DFT results

Within SOGGA, titanium at the yttrium position (TiY) (17-fold site) in tetragonal yttrium silicide YSi3 [No. 139] (1 in 8) is found to have an average DOS within approximately ±0.4 eV of the Fermi level of 0.407 states/eV per atom.
C15b InCu4Yb was studied in PBEsol (remark: doubtful: the average over energy may be far from the value at the Fermi level itself, and can even change the other way), where its average DOS within approximately ±0.4 eV of the Fermi level equals 1.798 states/eV per atom.
Within mBEEF, scandium at the zirconium position (ScZr) in orthorhombic zirconium tantalum carbide ZrTa3C4 [No. 47] (1 in 4) is found to have an average DOS within approximately ±0.4 eV of the Fermi level of 0.301 states/eV per atom.
Within mBEEF, hexagonal MgYAu2 intermetallic [No. 194] is found to have an average DOS within approximately ±0.4 eV of the Fermi level of 0.501 states/eV per atom.
Vanadium at the titanium position (site 1 of 3) in tetragonal ordered Hf0.5Ti1.5CN [No. 99] (1 in 12) was studied in r²SCAN+rVV10, where its average DOS within approximately ±0.4 eV of the Fermi level equals 0.274 states/eV per atom, its spin polarisation near the Fermi level equals 2.65 %, its total spin magnetic moment of the cell equals 1.366 Bohr magnetons and its highest spin magnetic moment among all atomic sites equals 1.546 Bohr magnetons.
Within r²SCAN+SOC, hafnium at the tantalum position (HfTa) in tetragonal TaRuPd2 intermetallic [No. 123] (1 in 8) is found to have an average DOS within approximately ±0.4 eV of the Fermi level of 0.663 states/eV per atom.
CoPtNiSi6 [P3m1] was studied in HSE06, where its average DOS within approximately ±0.4 eV of the Fermi level equals 0.137 states/eV per atom.
La substituting for Ba in Ba4BiSe2 [I41/amd] (1 in 16) was studied in WC, where its average DOS within approximately ±0.4 eV of the Fermi level equals 0.666 states/eV per atom.
Zirconium at the calcium position (ZrCa) in cubic calcium silver nitride Ca6Ag16N [No. 229] (1 in 12) was studied in HSE06, where its average DOS within approximately ±0.4 eV of the Fermi level equals 0.343 states/eV per atom.
Within r2SCAN, a neutral Zr vacancy (site 3 of 3) in Zr2S3 [C2/m] (30-atom cell) is found to have an average DOS within approximately ±0.4 eV of the Fermi level of 0.335 states/eV per atom.
Within r2SCAN, Ru substituting for Co (site 2 of 4) in Rh3Co7 [P-6m2] (4.76% Ru) is found to have an average DOS within approximately ±0.4 eV of the Fermi level of 0.852 states/eV per atom, a spin polarisation near the Fermi level of -48.48 %, a total spin magnetic moment of the cell of 43.94 Bohr magnetons and a highest spin magnetic moment among all atomic sites of 2.043 Bohr magnetons.
Within HSE06, tantalum at the zirconium position (TaZr) in tetragonal ZrIrGa5 intermetallic [No. 123] (1 in 4) is found to have an average DOS within approximately ±0.4 eV of the Fermi level of 0.319 states/eV per atom.
Bismuth at the silicon position (BiSi) in monoclinic copper silicide Cu3Si [No. 12] (1 in 8) was studied in vdW-DF3-opt2, where its average DOS within approximately ±0.4 eV of the Fermi level equals 0.306 states/eV per atom.
C substituting for Co (site 2 of 5) in FeCo9 [P-6m2] (11.1% C) was studied in TM, where its average DOS within approximately ±0.4 eV of the Fermi level equals 0.865 states/eV per atom, its spin polarisation near the Fermi level equals -48.40 %, its total spin magnetic moment of the cell equals 13.94 Bohr magnetons and its highest spin magnetic moment among all atomic sites equals 2.450 Bohr magnetons.
Within PBEsol, iron at the nickel position (FeNi) in monoclinic hafnium nickel silicide Hf3NiSi3 [No. 12] (1 in 6) is found to have an average DOS within approximately ±0.4 eV of the Fermi level of 0.460 states/eV per atom.
Selenium at the tellurium position (SeTe) (4-fold site) in orthorhombic palladium telluride PdTe4 [No. 53] (1 in 32) was studied in LDA, where its average DOS within approximately ±0.4 eV of the Fermi level equals 0.513 states/eV per atom.